First-principles data

r2SCAN-D4//PBE0-D3(BJ) predicts that the gas-phase reaction P(SMe)3 → P(SMe)2 + SMe (remark: not checked against measurements) has an enthalpy of bond dissociation at 298 K of 241.4 kJ mol⁻¹.
ωB97M(2)//PBE0-D3(BJ) gives the gas-phase reaction RhCp(CO)(CNMe) → RhCp(CNMe) + CO (CNMe: methyl isocyanide) (remark: not checked against measurements; a ground state's spin is unsure) an enthalpy of bond dissociation at 298 K of 253.9 kJ mol⁻¹.
r2SCAN-D4//PBE0-D3(BJ) gives the gas-phase reaction SnF2(OH)2 → SnF(OH)2 + F an enthalpy of bond dissociation at 298 K of 451.8 kJ mol⁻¹.
CCSD(T)//PBE0-D3(BJ) gives the gas-phase reaction Hf(NMe2) → Hf + NMe2 (remark: not checked against measurements; spin-orbit coupling is treated only roughly) an enthalpy of bond dissociation at 298 K of 353.9 kJ mol⁻¹.
CCSD(T)//PBE0-D3(BJ) predicts that the gas-phase reaction Ge(CH2SiMe3)Cl3 → GeCl3 + CH2SiMe3 has an enthalpy of bond dissociation at 298 K of 343.7 kJ mol⁻¹.
ωB97M-V//PBE0-D3(BJ) predicts that the gas-phase reaction TaF5 → TaF4 + F has an enthalpy of bond dissociation at 298 K of 573.6 kJ mol⁻¹, a ΔG (298 K, 1 bar) of 529 kJ mol⁻¹, a ΔG (500 K, 1 bar) of 498 kJ mol⁻¹ and a ΔG (700 K, 1 bar) of 467 kJ mol⁻¹.
PBE0-D3(BJ) gives the gas-phase reaction Ir(Me-amd)(CO)2 → Ir(CO)2 + Me-amd (Me-amd: N,N'-dimethylacetamidinato) (remark: not checked against measurements; spin-orbit coupling is treated only roughly) an enthalpy of bond dissociation at 298 K of 411.2 kJ mol⁻¹ and a ΔS of reaction at T = 298 K and p = 1 bar of 178 J/(mol K).
ωB97M(2)//PBE0-D3(BJ) gives the gas-phase reaction RuCpMe(CO)2 → RuCp(CO)2 + Me (remark: not checked against measurements) an enthalpy of bond dissociation at 298 K of 246.2 kJ mol⁻¹.
ωB97M(2)//PBE0-D3(BJ) predicts that the gas-phase reaction Nb(NtBu)(NMe2)3 → Nb(NtBu)(NMe2)2 + NMe2 (remark: not checked against measurements) has an enthalpy of bond dissociation at 298 K of 357.0 kJ mol⁻¹.
r2SCAN-D4//PBE0-D3(BJ) predicts that the gas-phase reaction AlH2(SiH3) → AlH(SiH3) + H (remark: not checked against measurements) has an enthalpy of bond dissociation at 298 K of 328.7 kJ mol⁻¹.
ωB97M(2)//PBE0-D3(BJ) predicts that the gas-phase reaction Sb(vinyl)3 → Sb(vinyl)2 + vinyl (remark: not checked against measurements) has an enthalpy of bond dissociation at 298 K of 274.4 kJ mol⁻¹.
ωB97M-V//PBE0-D3(BJ) in PySCF gives the gas-phase reaction Ru(EtCp)Et(CO)2 → Ru(EtCp)(CO)2 + Et (remark: not checked against measurements) an enthalpy of bond dissociation at 298 K of 220.5 kJ mol⁻¹.
r2SCAN-D4//PBE0-D3(BJ) gives the gas-phase reaction TiCp(OMe)3 → Ti(OMe)3 + Cp (remark: not checked against measurements) an enthalpy of bond dissociation at 298 K of 305.4 kJ mol⁻¹.
CCSD(T)//PBE0-D3(BJ) gives the gas-phase reaction SnMe3(hfac) → SnMe3 + hfac (hfac: hexafluoroacetylacetonato) (remark: not checked against measurements) an enthalpy of bond dissociation at 298 K of 356.3 kJ mol⁻¹.
ωB97M(2)//PBE0-D3(BJ) predicts that the gas-phase reaction Pd(dmap)2 → Pd(dmap) + dmap (dmap: 1-dimethylamino-2-propoxo) (remark: not checked against measurements; far from the other functionals) has an enthalpy of bond dissociation at 298 K of 436.4 kJ mol⁻¹.
r2SCAN-D4//PBE0-D3(BJ) gives the gas-phase reaction GeH3(NEtMe) → GeH2(NEtMe) + H an enthalpy of bond dissociation at 298 K of 312.8 kJ mol⁻¹.
ωB97M(2)//PBE0-D3(BJ) predicts that the gas-phase reaction Sb(OtBu)3 → Sb(OtBu)2 + OtBu (remark: not checked against measurements) has an enthalpy of bond dissociation at 298 K of 330.7 kJ mol⁻¹.
r2SCAN-D4//PBE0-D3(BJ) predicts that the gas-phase reaction Ge(OAc)2 → Ge(OAc) + OAc (remark: not checked against measurements) has an enthalpy of bond dissociation at 298 K of 373.3 kJ mol⁻¹.
r2SCAN-D4//PBE0-D3(BJ) predicts that the gas-phase reaction GeH2(NCMe) → GeH2 + MeCN (NCMe: acetonitrile) (remark: not checked against measurements) has an enthalpy of bond dissociation at 298 K of 82.4 kJ mol⁻¹.
ωB97M-V//PBE0-D3(BJ) predicts that the gas-phase reaction SiHMe(OEt)2 → SiHMe(OEt) + OEt (remark: not checked against measurements) has an enthalpy of bond dissociation at 298 K of 498.2 kJ mol⁻¹, a ΔG (298 K, 1 bar) of 439 kJ mol⁻¹, a ΔG (500 K, 1 bar) of 397 kJ mol⁻¹ and a ΔG (700 K, 1 bar) of 355 kJ mol⁻¹.
ωB97M(2)//PBE0-D3(BJ) predicts that the gas-phase reaction SnMe(OMe)3 → SnMe(OMe)2 + OMe (remark: not checked against measurements) has an enthalpy of bond dissociation at 298 K of 329.8 kJ mol⁻¹.
r2SCAN-D4//PBE0-D3(BJ) gives the gas-phase reaction Fe(acac)2 → Fe(acac) + acac (acac: acetylacetonato) (remark: not checked against measurements; a ground state's spin is unsure) an enthalpy of bond dissociation at 298 K of 491.0 kJ mol⁻¹.
ωB97M(2)//PBE0-D3(BJ) gives the gas-phase reaction GeCl4(PMe3) → GeCl4 + PMe3 (remark: not checked against measurements) an enthalpy of bond dissociation at 298 K of 28.1 kJ mol⁻¹.
r2SCAN-D4//PBE0-D3(BJ) predicts that the gas-phase reaction ZnH(SiH3) → ZnH + SiH3 has an enthalpy of bond dissociation at 298 K of 271.7 kJ mol⁻¹.
ωB97M-V//PBE0-D3(BJ) predicts that the gas-phase reaction InH3(C2H4) → InH3 + C2H4 (remark: this method missed its lab check) has an enthalpy of bond dissociation at 298 K of 33.1 kJ mol⁻¹, a ΔG (298 K, 1 bar) of 0.0 kJ mol⁻¹, a ΔG (500 K, 1 bar) of -22 kJ mol⁻¹ and a ΔG (700 K, 1 bar) of -44 kJ mol⁻¹.
ωB97M-V//PBE0-D3(BJ) gives the gas-phase reaction ZnMe2(CO) → ZnMe2 + CO (remark: not checked against measurements; a ligand is only loosely held) an enthalpy of bond dissociation at 298 K of 2.8 kJ mol⁻¹, a ΔG (298 K, 1 bar) of -24 kJ mol⁻¹, a ΔG (500 K, 1 bar) of -46 kJ mol⁻¹ and a ΔG (700 K, 1 bar) of -69 kJ mol⁻¹.
r2SCAN-D4//PBE0-D3(BJ) gives the gas-phase reaction SnPhCl3 → SnCl3 + Ph (remark: not checked against measurements) an enthalpy of bond dissociation at 298 K of 285.6 kJ mol⁻¹.
PBE0-D3(BJ) gives the gas-phase reaction TiI4 → TiI3 + I an enthalpy of bond dissociation at 298 K of 229.2 kJ mol⁻¹ and a ΔS of reaction at T = 298 K and p = 1 bar of 152 J/(mol K).
ωB97M-V//PBE0-D3(BJ) predicts that the gas-phase reaction CHF3 → CHF2 + F has an enthalpy of bond dissociation at 298 K of 530.1 kJ mol⁻¹, a ΔG (298 K, 1 bar) of 484 kJ mol⁻¹, a ΔG (500 K, 1 bar) of 452 kJ mol⁻¹ and a ΔG (700 K, 1 bar) of 420 kJ mol⁻¹.
ωB97M(2)//PBE0-D3(BJ) predicts that the gas-phase reaction BiH3 → BiH2 + H (remark: not checked against measurements) has an enthalpy of bond dissociation at 298 K of 245.0 kJ mol⁻¹.
r2SCAN-D4//PBE0-D3(BJ) gives the gas-phase reaction Ta(iBu)F4 → TaF4 + iBu an enthalpy of bond dissociation at 298 K of 265.6 kJ mol⁻¹.
PBE0-D3(BJ) predicts that the gas-phase reaction BMe2(NHtBu) → BMe2 + NHtBu (remark: not checked against measurements) has an enthalpy of bond dissociation at 298 K of 520.2 kJ mol⁻¹ and a ΔS of reaction at T = 298 K and p = 1 bar of 201 J/(mol K).